Within transition-state theory on r2SCAN+rVV10, the reaction Si-CH3 + HBr → Si-Br + CH4 of one molecule with one Si-CH3 bond in organosilicate glass (SiCOH) with two methyl groups to three Si (modelled as Si27C18O45H54) (at one 1.84 Å bond picked as typical, with the attacked Si bonded to 3 O and 1 C, and the leaving C to 3 H and 1 Si at angles of 110°, 112° and 112° to the bond) (remark: not checked against measurements; the glass is a bond-switching model; may be several orders of magnitude too high; no tunnelling or back reaction) is found to have a log10 of the rate constant in s⁻¹ (once the molecule is beside the bond, 25 °C) of -18.2 and a log10 of the rate per bond in s⁻¹ (in equilibrium with the gas at 1 bar, 25 °C) of -19.4.
the gas-phase reaction CH3NHCH2CH2N(CH3)CH3 → CH3N(CH3)CHCH2 + CH3NH2 was studied in transition-state theory on PBE0-D3(BJ) with Lindemann falloff (remark: the same calculation in ωB97M-V missed its lab check on main-group rates), where its log10 of the rate constant in s⁻¹ (300 °C, in 100 Pa of N2) equals -10.8.